Task: estimate the r2SCAN+rVV10 in VASP result for CoCp(CO)2 adsorbed on bare Ir(111) (undissociated, 0.98 molecules/nm²) (remark: this method missed its lab check; partly dissociated, with a bond stretched by over 18%; at best metastable, as a reacted form is lower in r2SCAN+rVV10).
Answer: ΔE_ads (negative means binding) -2.92 eV

Q: What does RPBE//rev-vdW-DF2 give for CH3NC(CH3)NCO adsorbed on the Cu (111) facet (remark: the same calculation in rev-vdW-DF2 missed its lab check)?
A: The binding energy to the surface (negative if bound) is 0.22 eV and the energy of formation from CH4(g), NH3(g), H2O(g) and H2(g) is 7.43 eV.

Q: What does rev-vdW-DF2//r2SCAN+rVV10 give for aniline adsorbed on amorphous Al2O3 with 7.2 OH per nm² (coverage 0.90 per nm², intact) (remark: not checked against measurements; one small patch, and a learned potential made the glass; the surface is metastable, as it has a lower form)?
A: The ΔE_ads (negative means binding) is -1.32 eV.

Q: What does r2SCAN+rVV10//rev-vdW-DF2 give for SiH4 on Ru(0001) with 7.9 preadsorbed O atoms per nm² (1.02 nm² of surface per periodic cell) (remark: the same calculation in rev-vdW-DF2 missed its lab check on clean surfaces; it may split as it lands)?
A: The binding energy to the surface (negative if bound) is -2.27 eV.

Q: What does r2SCAN+rVV10 give for Si2Cl6 adsorbed on silicon (100)-(2×1) terminated with one H per dimer atom (undissociated, 0.85 molecules/nm²) (remark: not checked against measurements)?
A: The ΔE_ads (negative means binding) is -0.47 eV.

Task: estimate the r2SCAN+rVV10//rev-vdW-DF2 result for CH3CH(CH3)OH adsorbed on the Rh(111) surface precovered with 9.9 × 10^14 CO/cm² (1.01 nm² of surface per periodic cell) (remark: the same calculation in rev-vdW-DF2 missed its lab check on clean surfaces; the slab's lower magnetic state isn't used).
Answer: binding energy to the surface (negative if bound) -1.04 eV and ΔE_ads relative to the clean surface (positive = weaker adsorption) -0.01 eV

Task: estimate the RPA@PBEsol//r2SCAN+rVV10 result for H2S adsorbed on α-cristobalite SiO2(101) with a mixed termination of 2.4 trimethylsiloxy and 2.4 OH nm⁻² (undissociated, 0.61 molecules/nm²) (remark: not checked against measurements; one of several forms of this termination).
Answer: ΔE_ads (negative means binding) -0.32 eV

Task: estimate the rev-vdW-DF2 result for H2 adsorbed on Mo(111) (remark: this method missed its lab check).
Answer: binding energy to the surface (negative if bound) -0.22 eV